Calculations on a neutral Sc antisite on the Al site (next to 2 Al, 4 Fe and 6 Sc) in ScFeAl (space group Amm2) (36-atom cell) with r2SCAN+rVV10 yield a density of states within about 0.4 eV of the Fermi level of 0.671 states/eV per atom, a spin polarisation near the Fermi level of -27.85 %, a net spin moment of the cell of 19.45 μB and a largest spin moment on one atom of 2.532 μB.

With PET-OMat-S (machine-learned potential), we obtain for I substituting for Te in PbCd3Se3Te (space group Pmm2) (1 in 4) a substitution energy of 0.0 eV.